First-principles data

Formula	Space group	Method	Result
tetragonal ZnCoFe2	P4/mmm	r²SCAN	iron 3d occupation number per atom 6.8; centre of gravity of the occupied Fe 3d states with respect to the Fermi energy -2.80 eV; cobalt 3d occupation number per atom 7.8; centre of gravity of the occupied Co 3d states with respect to the Fermi energy -2.69 eV; zinc 3d occupation number per atom 9.9; centre of gravity of the occupied Zn 3d states with respect to the Fermi energy -7.61 eV
monoclinic KMoO8P2	P2_1/c	r²SCAN+U	largest local spin moment inside an integration sphere 0.43 μB; energy of the lowest competing magnetic order relative to the lowest altermagnetic order -1.0 meV per magnetic atom
Ca3Rh2Bi4	C2/m	r²SCAN+rVV10	rhodium 4d occupation number per atom 8.6; centre of gravity of the occupied Rh 4d states with respect to the Fermi energy -2.27 eV; bismuth 6s occupation number per atom 1.8; centre of gravity of the occupied Bi 6s states with respect to the Fermi energy -11.26 eV; bismuth 6p occupation number per atom 3.9; centre of gravity of the occupied Bi 6p states with respect to the Fermi energy -2.93 eV
tetragonal InTl2KF6	I4/m	r²SCAN shifted to the HSE06 gap	long-wavelength refractive index 1.67; high-frequency dielectric constant 2.80; n at 589 nm 1.70; zero-frequency electronic birefringence Δn(0) 0.004; Δn(589 nm) 0.001; constringence 35